When Al7Zr10 (P-31m) is calculated with BLYP (remark: doubtful: it includes the strain energy of another functional's geometry), the formation energy is -0.3 eV per atom.

We ran DFT-PBEsol on ZrTiBa2O6 (P4/mmm) and found that its formation energy is -3.3 eV per atom.

When AlGaN2 (Cm) is calculated with MACE-MPA-0 (machine-learned potential), the formation energy is -1.0 eV per atom.

We ran PET-OMat-S (machine-learned potential) on WHfSe5 (I4mm) and found that its formation energy is -0.2 eV per atom.

When NbSiO4 (I-4m2) is calculated with SCAN (remark: doubtful: it includes the strain energy of another functional's geometry), the formation energy is -2.6 eV per atom.

When Nb2AlC MAX phase (P63/mmc) is calculated with PET-OMat-S (machine-learned potential), the formation energy is -0.5 eV per atom.

When NiPtSi2 (Pmn21) is calculated with TPSS (remark: doubtful: it includes the strain energy of another functional's geometry), the formation energy is -0.6 eV per atom.

When RuCoSi2 (P4mm) is calculated with DFT-PBEsol, the formation energy is -0.5 eV per atom.

When LaBa2SbO6 (C2/m) is calculated with DFT (LDA) (remark: doubtful: it includes the strain energy of another functional's geometry), the formation energy is -2.9 eV per atom.

We ran PW91 on GeTaCSn (Pmm2) (remark: doubtful: it includes the strain energy of another functional's geometry) and found that its formation energy is 0.5 eV per atom.

We ran DFT-PBE on AuFe2SrGe (P4/nmm) and found that its formation energy is -0.1 eV per atom.

When RuNiAl4 (R-3m) is calculated with PET-OMat-S (machine-learned potential), the formation energy is -0.4 eV per atom.

We ran DFT-PBE on Ga2InSb3 (C2221) (remark: doubtful: it includes the strain energy of another functional's geometry) and found that its formation energy is -0.1 eV per atom.

When wurtzite aluminum antimonide (from an initial WZ structure) is calculated with DFT-PBEsol, the formation energy is -0.1 eV per atom. In the lab, AlSb (cubic, F-43m) shows a formation enthalpy of -50.2 kJ/mol (298 K).

We ran PBE+U on Ba3Cr2Si4O14 (C2) and found that its formation energy is -3.1 eV per atom.

When AlGaCu2Se4 (I-4) is calculated with PET-OMat-S (machine-learned potential), the formation energy is -0.5 eV per atom.

When ZrSi2 (zirconium disilicide) (I4/mmm) is calculated with r2SCAN+rVV10 (remark: doubtful: it includes the strain energy of another functional's geometry), the formation energy is -0.4 eV per atom. Measurements on ZrSi2 (Cmcm) find a formation enthalpy of -162 kJ/mol, or -0.559 eV/atom.

When ordered Ga0.75In0.25P (Cm) is calculated with MACE-MPA-0 (machine-learned potential), the formation energy is -0.4 eV per atom.

When Re2STe3 (P3m1) is calculated with optB88-vdW, the formation energy is 0.2 eV per atom.

When TaHf2ZrSi8 (C222) is calculated with DFT-r2SCAN, the formation energy is -0.5 eV per atom.

When AlNi3Li4O8 (R-3m) is calculated with PBE+U, the formation energy is -1.9 eV per atom.

When NbTi2Hf2N5 (Imm2) is calculated with MACE-MPA-0 (machine-learned potential), the formation energy is -1.6 eV per atom.

We ran PET-OMat-S (machine-learned potential) on Sn6WTi (C2/m) and found that its formation energy is 0.3 eV per atom.

When SnS2 (tin disulfide) (Fd-3m) is calculated with DFT (LDA), the formation energy is -0.5 eV per atom. In experiments on SnS2 (P-3m1), the formation enthalpy is -167 kJ/mol (298 K).